Simulation summary

r²SCAN+D4, averaged at 300 K predicts that zinc bromide (R3̄m, no. 166) has a ⟨mh*⟩ of 1.42 m₀. r²SCAN, averaged at 300 K predicts that Tl₂CdZrS₄ (C2/c, no. 15) has a ⟨mh*⟩ of 0.36 m₀.